We ran r²SCAN on Pt₃Mg₅ (C2/m, No. 12) and found that its net magnetic moment is 0.00 μB/atom.
We ran r²SCAN on Hf₂CSb (P6₃/mmc, No. 194) and found that its elongation of the equilibrium shape is 1, its flatness of the equilibrium shape is 1.159, its share of the equilibrium shape on its main form of face is 51 %, its mean surface energy of the equilibrium shape is 1.45 J/m², its formation energy of a 5 nm particle is -0.629 eV per atom and its sphericity of the equilibrium shape is 0.94.
We ran r²SCAN on Ti2MoGe2 (P4/mbm) and found that its density is 7.19 g/cm³, its energy above competing phases is -17 meV/atom, its cohesive energy is 5.14 eV/atom and its states at Fermi level is 0.32 per eV per atom.
We ran the study of a defect (r2SCAN+rVV10, against HSE06's band edges, with one trapped carrier's self-interaction removed) on aluminum-site copper (CuAl) in Al₂GeTe (I4̄2d, No. 122) and found that its defect's formation energy in mid-gap, under the growth that favours it is 2.01 eV.
When tungsten-site ruthenium (RuW) in W₈Sn₅O₂₂ (P6₃/m, No. 176) is calculated with the study of a defect (r2SCAN, along one configuration coordinate), the width of the defect's emission band at half its height, at 300 K is 0.40 eV and the defect's Huang-Rhys factor is 7.6.
We ran r²SCAN on the neutral sulfur vacancy (VS) in Sc₄SbS₃ (P6₃/mmc, No. 194) (S-rich) and found that its formation energy is 4.28 eV.
We ran r²SCAN on a (110)-oriented surface of TaHfN (P4/nmm, No. 129) and found that its adsorption energy of O by r2SCAN is -2.76 eV.
When cubic double perovskite WMgBa₂O₆ is calculated with derived from HSE06, and from the study of self-trapping (r2SCAN, with the carrier's self-interaction removed), with any spin-orbit correction, the calculated band gap, with any spin-orbit shift, less the depth of the self-trapped electron's level is 3.14 eV.
We ran r2SCAN+rVV10 on RhIn₁₅Se₁₆S₈ (P1, No. 1) and found that its net magnetic moment is 0.00 μB/atom.
We ran r2SCAN+rVV10, with faces that a learned potential relaxed and DFT didn't on InGd₃O₆ (Ia3̄, No. 206) and found that its formation energy of a 5 nm particle, from slabs that a learned potential relaxed and DFT didn't is -3.126 eV per atom.
We ran the study of adsorption in HSE06+D4 (starting from r2SCAN's structures) on the (001) surface of TaPdPt2 (Pmmn) and found that its adsorption energy of CO by HSE06+D4 is -1.50 eV.
When δ-LiV2O5 (Cmcm) is calculated with r²SCAN, the formation energy is -2.56 eV/atom.
When Fe₄CsAs₂ (R3̄m, No. 166) is calculated with r²SCAN, the formation energy is -0.23 eV/atom.
When MoZrN (P4/nmm, No. 129) is calculated with r²SCAN, the formation energy is -1.27 eV/atom.
When SnGa₂MgN₄ (I4̄2m, No. 121) is calculated with r²SCAN, the energy of the cheapest swap of two unlike atoms is 0.16 eV.
When Ti5Sn4 (P63/mcm) is calculated with r²SCAN, the shear modulus is 68 GPa and the Young's modulus is 171 GPa.